DFT results

PBE0-D3(BJ)/SMD//B3LYP-D4 predicts that aqueous Ge-O scission with OH⁻ as the etching species (Ge(OGeH$_{3}$)(OH)$_{2}$-OGeH$_{3}$ cluster for GeO$_{2}$) (3 further explicit waters, etchant at 1 mol/L, associative path) (remark: this method missed its lab check; the change with temperature is unreliable) has a log10 of the per-bond transition state theory rate in s⁻¹ at 80 °C in 1 M etchant of 6.3.